First-principles data

1. HgSb<sub>2</sub>S<sub>4</sub> (C2/m, #12): r2SCAN+rVV10 mean Bader basin volume (Hg) 24.0 Å³, mean Bader basin volume (Sb) 22.1 Å³, mean Bader basin volume (S) 26.6 Å³
2. SrGaAtO<sub>6</sub> (P-31c, #163): r2SCAN quadrupole coupling size (Ga) 5.08 MHz, highest NQR line (Ga) 2.54 MHz, field gradient Vzz (At) 4.48 ×10²¹ V/m², field gradient's asymmetry (At) 0.00, field gradient Vzz (O) 13.6 ×10²¹ V/m², field gradient's asymmetry (O) 0.43